Simulation summary

2-atom indium cluster on the bare (0001) face of β-Si3N4, lowest-energy structure lying parallel to the surface | r²SCAN+rVV10 (remark: the surface is metastable, as it has a lower form) | shortest In-In distance within the cluster 2.81 Å | shortest distance to a surface N atom 2.35 Å | net Bader charge on the cluster 1.18 e | net Hirshfeld spin moment on the cluster 0.0 μB | adhesion energy against the free cluster frozen in this shape (positive if bound) 5.52 eV
indium cluster (n = 3) on a monolayer MoTe2 support, lowest-energy structure lying parallel to the surface | r²SCAN+rVV10 | shortest In-In distance within the cluster 3.07 Å | shortest distance to a surface Te atom 2.94 Å | net Bader charge on the cluster 0.58 e | net Hirshfeld spin moment on the cluster 0.5 μB | adhesion energy against the free cluster frozen in this shape (positive if bound) 1.89 eV
cluster of 4 In atoms on a 4H-SiC(0001) surface whose top-layer Si atoms are each terminated by a single H, most stable 3D or vertical isomer | r²SCAN+rVV10 | shortest In-In distance within the cluster 2.87 Å | shortest distance to a surface H atom 3.06 Å | net Bader charge on the cluster 0.06 e | net Hirshfeld spin moment on the cluster 1.9 μB | adhesion energy against the free cluster frozen in this shape (positive if bound) 0.32 eV